First-principles data

Within PBEsol, the (100) surface of ScPd7As2 (I4/mmm) (4.0 Å film) is found to have a N(E) within ~0.2 eV of E$_{F}$ of 0.530 states/eV per atom.
Within PBEsol, SrPt2ZnIn (I-4m2) is found to have a N(E) within ~0.4 eV of E$_{F}$ of 0.428 states/eV per atom.
The (001) face of MgRuO$_{4}$ (P2$_{1}$/c, No. 14) (d$_{slab}$ = 5.0 Å) was studied in HSE12s (remark: doubtful: this k-mesh is coarse for a metal), where its ionization potential equals 6.95 eV.
The (11-20) face of AgInSe$_{2}$ (R-3m, No. 166) (d$_{slab}$ = 7.9 Å) was studied in r2SCAN, where its mean nearest-neighbour (NN) spacing equals 2.478 Å, its geometric slab thickness excluding atomic radii equals 11.15 Å and its minimum atomic pair distance r$_{min}$ equals 2.439 Å.
Within PET-OMAD-S (machine-learned potential), neutral Ga$_{Pt}$ (site 3 of 3) in La$_{2}$YPt$_{4}$Ga$_{3}$ (C222, No. 21) (30-atom cell, chemical potentials of the pure elements) (remark: doubtful) is found to have a defect formation enthalpy ΔH$_{f}$ of 1.21 eV.
Within PBEsol, Rh$_{2}$CoAl (P3m1, No. 156) is found to have an elastic tensor component C$_{12}$ of 147.8 GPa, an elastic tensor component C$_{13}$ of 113.2 GPa, an elastic tensor component C$_{33}$ of 442.7 GPa, an elastic tensor component C$_{44}$ of 92.77 GPa, a largest atomic spin magnetic moment of 0.944 Bohr magnetons and a ν (Hill average) of 0.275.
Within PBEsol, Mn$_{21}$Au$_{2}$C$_{6}$ (R3m, No. 160) (two solute atoms near each other) (remark: doubtful) is found to have a lattice parameter a of 7.403 Å, a c of 17.89 Å and a shortest Au–Au distance of 2.563 Å.
Within HSE06+D3(BJ), a sheet of InGaSe3 (P21/m) (3 layers) is found to have a calculated band gap of 1.91 eV.
Bi$_{Ti}$ (11-fold site) in omega-phase Ti (1/36 substitution) was studied in r2SCAN, where its ΔE$_{sub}$ equals 0.26 eV.
Within PET-MAD-S 1.6 (machine-learned potential), Cd$_{2}$Pb$_{2}$P$_{3}$Sb (C2, No. 5) is found to have a G$_{Hill}$ of 19.06 GPa, a VRH-averaged elastic modulus E of 50.67 GPa, a highest Gamma-point phonon wavenumber of the calculated cell of 285.5 cm^-1, a ν (Hill average) of 0.330, an isotropic aggregate V$_{P}$ of 3.507 km s⁻¹ and an aggregate shear-wave velocity V$_{S}$ of 1.768 km s⁻¹.
Within r2SCAN+rVV10, Mn substituting for Al in monoclinic AlNbO4 (C2/m) (1 in 6) is found to have a total magnetic moment per cell of 4 Bohr magnetons and a largest atomic spin magnetic moment of 3.376 Bohr magnetons.
MgCN$_{2}$ (R-3m, No. 166) was studied in LC-ωPBE, where its calculated max. energy gap near E$_{F}$ equals 10.44 eV and its calculated energy gap between occupied and unoccupied states equals 10.44 eV.
Within r2SCAN, neutral V$_{N}$ in Ti$_{3}$Ga$_{2}$N (P4$_{1}$32, No. 213) (24-atom cell, chemical potentials of the pure elements) is found to have a defect formation enthalpy ΔH$_{f}$ of 4.39 eV.
Within MS-B86bl, neutral V$_{In}$ in Hf$_{3}$Fe$_{2}$In (P4/mmm, No. 123) (24-atom cell, chemical potentials of the pure elements) (remark: doubtful: it includes the strain energy of another functional's geometry) is found to have a defect formation enthalpy ΔH$_{f}$ of 2.48 eV.
Within r2SCAN, the (11-20) face of RhCu$_{2}$Al$_{3}$ (P-3m1, No. 164) (d$_{slab}$ = 8.4 Å) is found to have a mean nearest-neighbour (NN) spacing of 2.521 Å, a geometric slab thickness excluding atomic radii of 6.360 Å and a minimum atomic pair distance r$_{min}$ of 2.468 Å.
Within r2SCAN, Mn$_{Si}$ in SrSiO$_{3}$ (Pm-3m, No. 221) (1/8 substitution) is found to have a lattice parameter a of 3.676 Å, a doped-site bond distance d$_{avg}$, averaged over the 6 nearest neighbours of 1.903 Å and a volume change per atom of 1.524 %.
Within r2SCAN+rVV10, neutral Cr$_{Ti}$ in Cr$_{2}$TiO$_{4}$ (Fddd, No. 70) (calculated in a cell of 28 atoms) (remark: doubtful: it relaxed to a cell whose proportions differ from the given one's by over 8%) is found to have a total magnetic moment per cell of 2 Bohr magnetons and a largest atomic spin magnetic moment of 3.113 Bohr magnetons.
The (100) surface of IrCo7Ni2 (C2/m) (18.7 Å film) was studied in HSE06, where its calculated band gap equals 0.00 eV.
Within r2SCAN, Cs$_{2}$CuAuI$_{6}$ (I4/mmm, No. 139) is found to have a lattice parameter a of 8.276 Å and a c of 12.08 Å.
Zr$_{2}$Ni$_{3}$Sn$_{2}$ (R3m, No. 160) was studied in PET-OMat-S (machine-learned potential), where its elastic tensor component C$_{44}$ equals 55.52 GPa, its ν (Hill average) equals 0.317, its isotropic aggregate V$_{P}$ equals 4.978 km s⁻¹, its aggregate shear-wave velocity V$_{S}$ equals 2.579 km s⁻¹ and its Debye temperature derived from elastic moduli equals 332.5 K.
A (100)-oriented slab of Pd$_{8}$Au$_{3}$ (film thickness ~8 Å, {510}-oriented with respect to the parent cubic axes, Pt in place of the outermost Pd) was studied in r2SCAN, where its E$_{vac}$ − E$_{F}$ equals 5.25 eV.
Within r2SCAN, a neutral Se vacancy (site 5 of 6) in YTlP2Se6 (P21) (40-atom cell, from the pure elements) is found to have a defect formation enthalpy ΔH$_{f}$ of 1.37 eV.
In$_{5}$AlN$_{5}$As (P1, No. 1) was studied in AM05, where its N(E) within ~0.4 eV of E$_{F}$ equals 0.071 states/eV per atom.
Within HSE06, a neutral Ga vacancy (5-fold site) in CaAuZnGa2 (Imm2) (25-atom cell) is found to have a N(E) within ~0.4 eV of E$_{F}$ of 0.344 states/eV per atom.